Computed values

DFT (PBEsol) run on a single Pd adatom on Ti(0001) (remark: the program warned about an electronic state) finished: nearest Ti neighbor distance in the transition-state geometry of the most favorable hop = 2.46 Å, adatom height at the transition state of the easiest hop, relative to the clean surface's outermost atom = 1.81 Å, unsigned Hirshfeld spin moment of the adatom in the transition state for the easiest hop = 0.01 μB